* rhombohedral K₄LaTb₃Se₈ (space group R3̄m): r2SCAN+rVV10 VB1–VB2 splitting 0.00 eV
* monoclinic In₂Se₃ (space group Cc): r2SCAN+rVV10 VB1–VB2 splitting 0.12 eV
* monoclinic Rb₃Pr₂PmO₆ (space group C2/m): r²SCAN VB1–VB2 splitting 0.00 eV
* triclinic C₃₈H₈F₂₀Mo₂N₂O₈ (space group P1̄): r2SCAN+rVV10 VB1–VB2 splitting 0.22 eV
* monoclinic ordered RbBr₀.₄Cl₀.₆ (space group C2/m): r2SCAN+rVV10 VB1–VB2 splitting 0.01 eV
* monoclinic CaAgZnCl₅ (space group C2/c): r2SCAN+rVV10 VB1–VB2 splitting 0.00 eV
* rock-salt RbI (space group Fm-3m): r2SCAN+rVV10 VB1–VB2 splitting 0.00 eV
* rhombohedral SnGeO₃ (space group R3̄): r2SCAN+rVV10 VB1–VB2 splitting 2.28 eV
* orthorhombic CaGa₄O₇ (space group Pmn2₁): r²SCAN VB1–VB2 splitting 0.00 eV
* tetragonal DyCuOSe (space group P4/nmm): r²SCAN VB1–VB2 splitting 0.00 eV
* tetragonal Tl₂PbTa₂O₇ (space group I4/mmm): r²SCAN VB1–VB2 splitting 0.04 eV
* orthorhombic RbGe₂Br₅ (space group Cmcm): r2SCAN+rVV10 VB1–VB2 splitting 0.01 eV
* BaCu2Se2 (space group P-3m1): r²SCAN VB1–VB2 splitting 0.00 eV
* orthorhombic K₂S₃O₆ (space group Pnma): r²SCAN VB1–VB2 splitting 0.00 eV
* Na6SnO5 (space group I4mm): r²SCAN VB1–VB2 splitting 0.40 eV
* tetragonal MgGa₂GeN₄ (space group I4̄2m): r²SCAN VB1–VB2 splitting 0.00 eV
* monoclinic Ca₂SnO₂S₂ (space group C2/m): r²SCAN VB1–VB2 splitting 0.53 eV
* tetragonal K₂NaH₂Cl (space group P4/mmm): r²SCAN VB1–VB2 splitting 1.90 eV
* monoclinic C₁₀H₈I₂N₂Zn (space group C2/c): r2SCAN+rVV10 VB1–VB2 splitting 0.00 eV
* orthorhombic Tl₂PtS₂ (space group Pbam): r²SCAN VB1–VB2 splitting 0.89 eV
* orthorhombic MgThN₂ (space group Pnma): r²SCAN VB1–VB2 splitting 0.00 eV
* tetragonal Ba₂ThS₆ (space group P4₂/nmc): r2SCAN+rVV10 VB1–VB2 splitting 0.00 eV
* monoclinic NaBaSbSe₃ (space group P2₁/c): r2SCAN+rVV10 VB1–VB2 splitting 0.00 eV
* Cs2TiTeS2 (space group Cmcm): r2SCAN+rVV10 VB1–VB2 splitting 0.22 eV